With r²SCAN+U+rVV10, we obtain for Cs3KMn2Br9 (space group P-3m1) a states at the Fermi level of 0.17 per eV per atom. With r²SCAN, we obtain for Cs3Ag2AcF9 (space group P-3m1) a states at the Fermi level per eV per atom of its element (Ag 4d) of 1.03, a states at the Fermi level per eV per atom of its element (Ac 6d) of 0.016, a states at the Fermi level per eV per atom of its element (Ac 5f) of 0.009 and a states at the Fermi level per eV per atom of its element (F 2p) of 0.13. Calculations on tetragonal Ba₄Se₃Cl (space group I4/mmm, #139) with r²SCAN+rVV10 yield a states at the Fermi level per eV per atom of its element (Ba 5d) of 0.50, a states at the Fermi level per eV per atom of its element (Se 4p) of 0.030 and a states at the Fermi level per eV per atom of its element (Cl 3p) of 0.015. With r²SCAN+U+rVV10, we obtain for monoclinic TlCoInCl₆ (space group C2, #5) a nearest neighbours (Co–Cl) of 2.45 Å, a nearest neighbours (In–Cl) of 2.52 Å and a nearest neighbours (Tl–Cl) of 3.15 Å. With r²SCAN, we obtain for K4Os2O9 (space group C2) a sizes of spin moments (with spin-orbit coupling, Os) of 0.33 μB. Calculations on CaPdIrO6 (space group P-31c) with r²SCAN yield a shear modulus of 48.5 GPa, a Young's modulus of 127 GPa, a Poisson ratio of 0.31, a density of 6.27 g/cm³, a hydrostatic bulk modulus of 98.4 GPa and a universal anisotropy index of 0.65. With r²SCAN, we obtain for 121Sb Mössbauer spectroscopy of monoclinic Li₄GaSbO₆ (space group C2, #5) an isomer shift against InSb (Sb) of 7.98 mm/s, a quadrupole coupling (Sb) of -1.00 mm/s, a field gradient Vzz (Sb) of 2.28 ×10²¹ V/m² and a field gradient's asymmetry (Sb) of 0.96. With HSE, we obtain for monoclinic K₂Tl₂CdCl₆ (space group C2/m, #12) a calculated band gap of 4.45 eV. With r²SCAN, we obtain for tetragonal LaYCuZn (space group P4mm, #99) a volume of 23.4 Å³/atom. With r²SCAN, we obtain for orthorhombic Sr₂MgNi₂ (space group Immm, #71) a plasma frequency of 3.82 eV, a rms Fermi velocity of 4.99 ×10⁵ m/s, a resistivity times mean free path of 17.8 ×10⁻¹⁶ Ω m², a lowest plasma frequency of 3.11 eV, a highest plasma frequency of 4.23 eV and a resistivity times mean free path along best axis of 14.7 ×10⁻¹⁶ Ω m². With HSE, we obtain for monoclinic Na₄CrSbO₆ (space group C2, #5) a calculated least direct gap of 4.25 eV and a calculated band gap with spin-orbit coupling of 4.20 eV. Calculations on monoclinic Cs₂Sc₂ZrS₆ (space group C2/m, #12) with r²SCAN+rVV10 yield a bulk over shear modulus of 1.74, a longitudinal sound speed of 4.68 km/s, a transverse sound speed of 2.67 km/s, a mean sound speed of 2.97 km/s, a Debye temperature of 294 K and a minimum lattice thermal conductivity of 0.62 W/(m K). With r²SCAN+rVV10, we obtain for tetragonal CaYBi (space group I4/mmm, #139) a mean interband ε2 from 800 to 2500 nm of 6.4. Calculations on Cu6GaGe (space group P-6m2) with r²SCAN yield a shear modulus of 52.3 GPa, a Young's modulus of 140 GPa, a Poisson ratio of 0.34, a density of 8.87 g/cm³, a hydrostatic bulk modulus of 146 GPa and a universal anisotropy index of 0.09. Calculations on orthorhombic Hf₂PdPt₅ (space group Pbam, #55) with r²SCAN yield a mean interband ε2 from 800 to 2500 nm of 7.4. Calculations on triclinic In(SeO₃)F (space group P-1, #2) with r²SCAN shifted to the HSE06 gap yield a refractive index at long wavelengths of 1.80, an electronic permittivity of 3.22, a refractive index at 589 nm of 1.83, a birefringence at long wavelengths of 0.152, a birefringence at 589 nm of 0.162 and a Abbe number of 38. Calculations on Rb2PbSnBr6 (space group P21/c) with r²SCAN+rVV10 yield a mean electron effective mass of 0.43 m_e. With r²SCAN+rVV10 shifted to the HSE06 gap, we obtain for TlRuH2Cl8 (space group P-1) a refractive index at 589 nm (at 42° from a) of 1.98, a refractive index at 589 nm (at 37° from b) of 2.07 and a refractive index at 589 nm (perpendicular to the ab plane) of 2.74. Calculations on orthorhombic BaY₂Te₄ (space group Cmcm, #63) with r²SCAN+rVV10 yield an electron density of states mass of 0.51 m_e, an effective density of conduction states at 300 K of 9e+18 per cm³, a distance to the next conduction band of 0.13 eV, a hole mass of 0.69 m_e, a hole density of states mass of 0.82 m_e and an effective density of valence states at 300 K of 1.9e+19 per cm³. With HSE, we obtain for CrF6 (space group R-3) a calculated least direct gap of 3.45 eV and a calculated band gap with spin-orbit coupling of 3.38 eV. Calculations on rhombohedral Sr₇YbIr₂O₁₂ (space group R32, #155) with HSE yield a calculated band gap of 0.00 eV. With r²SCAN+rVV10, we obtain for C8H18O4S4 (space group C2/c) an electron mass (at 20° from a) of 12 m_e, an electron mass (along b) of 16 m_e and an electron mass (at 20° from the normal to the ab plane) of 25 m_e. Calculations on MnRuP (space group P21/c) with r²SCAN yield a field gradient Vzz (Mn) of 1.71 ×10²¹ V/m², a field gradient's asymmetry (Mn) of 0.88, a quadrupole coupling size (Mn) of 13.6 MHz, a highest NQR line (Mn) of 3.68 MHz, a field gradient Vzz (Ru) of -2.40 ×10²¹ V/m² and a field gradient's asymmetry (Ru) of 0.73. Calculations on antiperovskite Lu3AlC (space group Pm-3m) with r²SCAN yield an electrons per atom (filled shells, Lu 5d) of 2.0, a band centre from the Fermi level (filled shells, Lu 5d) of -2.11 eV, an electrons per atom (filled shells, Lu 4f) of 14, a band centre from the Fermi level (filled shells, Lu 4f) of -4.43 eV, an electrons per atom (filled shells, Al 3p) of 2.6 and a band centre from the Fermi level (filled shells, Al 3p) of -1.30 eV. Calculations on triclinic Sr₂FeWO₆ (space group P-1, #2) with r²SCAN+U yield a mean Bader basin volume (Sr) of 15.9 Å³, a mean Bader basin volume (Fe) of 8.9 Å³, a mean Bader basin volume (W) of 8.4 Å³ and a mean Bader basin volume (O) of 12.9 Å³. Calculations on cubic NiPdAuIn (space group F-43m, #216) with r²SCAN yield a nearest neighbours (Ni–Au) of 2.73 Å, a nearest neighbours (Ni–In) of 2.73 Å and a nearest neighbours (Pd–Au) of 2.73 Å. With r²SCAN, we obtain for tetragonal TiTa₂W₃ (space group P4/mmm, #123) a colour CIELAB (L*) of 74, a colour CIELAB (a*) of 3, a colour CIELAB (b*) of -1 and a colour CIELAB (C*) of 3. With r²SCAN, we obtain for Zr4SiC2S (space group P-6m2) a mean Bader basin volume (Zr) of 13.0 Å³, a mean Bader basin volume (Si) of 24.4 Å³, a mean Bader basin volume (C) of 14.8 Å³ and a mean Bader basin volume (S) of 20.9 Å³. With r²SCAN+rVV10, we obtain for triclinic LiC₅H₃O₂N₄·2H₂O (space group P1, #1) a shear modulus of 11.0 GPa, a Young's modulus of 29.3 GPa, a Poisson ratio of 0.33, a density of 1.73 g/cm³, a hydrostatic bulk modulus of 19.2 GPa and a universal anisotropy index of 22. Calculations on tetragonal Ba₄HfTi₃O₁₂ (space group I4mm, #107) with r²SCAN yield an electron density of states mass of 1.2 m_e, an effective density of conduction states at 300 K of 3.4e+19 per cm³, a distance to the next conduction band of 0.15 eV, a hole mass of 1.7 m_e, a hole density of states mass of 3.1 m_e and an effective density of valence states at 300 K of 1.4e+20 per cm³. With r²SCAN, we obtain for hexagonal Zr₂AsTe (space group P6₃/mmc, #194) a mean Bader basin volume (Zr) of 15.5 Å³, a mean Bader basin volume (As) of 26.1 Å³ and a mean Bader basin volume (Te) of 33.9 Å³. With r²SCAN+U, we obtain for trigonal FrMo₃O₈ (space group P-3m1, #164) a formation energy of -2.07 eV/atom.